Computed values

LaRhSi2 in Cmcm, (001) surface, 6.3 Å film
functional: HSE12s+SOC
D(E) averaged from about 0.2 eV below to about 0.2 eV above E_F: 0.368 states/eV per atom